Computed values

[r²SCAN] Hf2TaFe (P4/mmm): local magnetic moment on Hf = -0.15 Bohr magnetons, local magnetic moment on Ta = -0.05 Bohr magnetons, local magnetic moment on Fe = 1.25 Bohr magnetons
[r²SCAN] cerium tantalum sulfide Ce₂TaS₆ (P2₁/c): local magnetic moment on Ce = 0.58 Bohr magnetons
[r2SCAN+rVV10] cesium niobium bromide Cs₃NbBr₇ (Cm): local magnetic moment on Nb = 0.70 Bohr magnetons
[r2SCAN+rVV10] Fr₅Sb₂Br₁₂ (C2/m): local magnetic moment on Sb = 0.07 Bohr magnetons
[r²SCAN] Co2Ni (Immm): local magnetic moment on Co = 1.96 Bohr magnetons, local magnetic moment on Ni = 0.75 Bohr magnetons
[r²SCAN] iron nickel germanide FeNi₁₄Ge (Amm2): local magnetic moment on Fe = 2.96 Bohr magnetons
[r²SCAN] titanium platinum oxide Ti₃PtO (I4/mcm): local magnetic moment on Pt = 0.05 Bohr magnetons
[r²SCAN] potassium calcium neptunium oxide K₃Ca₂NpO₆ (C2/m): local magnetic moment on Np = 1.85 Bohr magnetons
[r²SCAN] iron rhodium boride FeRh₆B₃ (Cm): local magnetic moment on Fe = 3.08 Bohr magnetons
[r²SCAN] CeFe3B2 (Cmmm): local magnetic moment on Ce = -0.18 Bohr magnetons, local magnetic moment on B = -0.05 Bohr magnetons
[r2SCAN+rVV10] MgCr₂S₄ (magnesium thiochromite) (P3̄m1): local magnetic moment on Cr = 2.77 Bohr magnetons
[r²SCAN] TiV₅Sn₂ intermetallic (P4̄m2): local magnetic moment on Ti = -0.43 Bohr magnetons
[r²SCAN] PaPtBe intermetallic (P6₃/mmc): local magnetic moment on Pa = 0.12 Bohr magnetons
[r²SCAN] Zr₅Mn intermetallic (P4/mmm): local magnetic moment on Mn = 3.76 Bohr magnetons
[r2SCAN+U] CaFeV(P₂O₇)₂ (P1): local magnetic moment on Fe = 4.06 Bohr magnetons, local magnetic moment on V = -1.51 Bohr magnetons
[r²SCAN] Ni2Pt (C2/m): local magnetic moment on Pt = 0.38 Bohr magnetons
[r²SCAN] V11Mo (Immm): local magnetic moment on Mo = -0.07 Bohr magnetons
[r2SCAN+rVV10] Fr₅PdO₂Se (P4/mmm): local magnetic moment on Pd = 0.40 Bohr magnetons, local magnetic moment on O = 0.26 Bohr magnetons
[r²SCAN] FeNi₂Pd₅ intermetallic (Pbam): local magnetic moment on Fe = 3.48 Bohr magnetons, local magnetic moment on Ni = 0.97 Bohr magnetons
[r²SCAN] copper manganese telluride Cu₂MnTe₄ (Imma): local magnetic moment on Mn = 3.73 Bohr magnetons
[r²SCAN] rubidium copper cadmium fluoride Rb₄CuCd₃F₁₂ (I4/mmm): local magnetic moment on Cu = 0.78 Bohr magnetons
[r2SCAN+rVV10] sodium thallium plutonium iodide NaTl₂PuI₆ (R3): local magnetic moment on Pu = 4.92 Bohr magnetons
[r2SCAN+rVV10] sodium thallium neptunium chloride NaTlNpCl₆ (P3̄1c): local magnetic moment on Np = 2.87 Bohr magnetons
[r²SCAN] Pt₂RhIn intermetallic (I4/mmm): local magnetic moment on Pt = 0.28 Bohr magnetons, local magnetic moment on Rh = 0.86 Bohr magnetons
[r²SCAN] CoPt₃ intermetallic (I4/mmm): local magnetic moment on Co = 2.23 Bohr magnetons; vs measured: CoPt3 (L1_2 ordered, Pm-3m): ordered moment = 1.64 μB (for Co, bulk, chemically ordered, polarized neutron scattering)
[r²SCAN] Co₃Ni₂Pd₂ intermetallic (C2/m): local magnetic moment on Ni = 0.86 Bohr magnetons, local magnetic moment on Pd = 0.22 Bohr magnetons
[r²SCAN] KAgGaF6 (C2): local magnetic moment on Ag = 0.59 Bohr magnetons
[r²SCAN] NbVMn₂ intermetallic (P4/mmm): local magnetic moment on Nb = -0.97 Bohr magnetons, local magnetic moment on V = -2.07 Bohr magnetons, local magnetic moment on Mn = 2.69 Bohr magnetons
[r2SCAN+rVV10] CoSeI (Pmmn): local magnetic moment on Co = 0.22 Bohr magnetons, local magnetic moment on Se = -0.06 Bohr magnetons
[r2SCAN+U] rubidium plutonium oxide Rb₅Pu₃O₁₂ (P6̄2m): local magnetic moment on Pu = 1.66 Bohr magnetons
[r²SCAN] V₄WFe₅ intermetallic (P4/mmm): local magnetic moment on W = -0.07 Bohr magnetons
[r²SCAN] Li4Y3US8 (R-3m): local magnetic moment on U = 2.46 Bohr magnetons